Simulation summary

## Tm₂Rh₃Ge₅ (thulium rhodium germanide) [C2/c], (001) facet
DFT-r2SCAN results
remark: on (001), nearest to Ge and Rh
E_ads(dissociated CH₄, adjacent fragments, r2SCAN): 0.45 eV

## Tl2Ag5O6 [P-31m], neutral O vacancy
r2SCAN with the RPA's correction results
RPA-corrected oxygen vacancy formation energy: 0.59 eV

## TiSnBO₃N [P3]
DFT-r2SCAN results
cell volume per atom: 15 Å^3/atom

## MoB2O6 [P21]
r2SCAN+U+rVV10 results
theoretical density: 3.31 g/cm3
energy relative to competing phases: 86 meV per atom

## Na3LiZr2O6 [C2/m]
DFT-r2SCAN results
bulk modulus B0: 95 GPa

## delta′-strontium metasilicate
a fit to the RPA's screening (on r2SCAN's bands) results
range-separation parameter μ: 1.40 Å⁻¹

## Tl₂Cd₇Te₁₀ (thallium cadmium telluride) [C2], (001) facet
r2SCAN+rVV10 results
surface formation energy: 0.3 J/m2

## Ti3Pt2B4 [P-3m1]
DFT-r2SCAN results
cell volume per atom: 11 Å^3/atom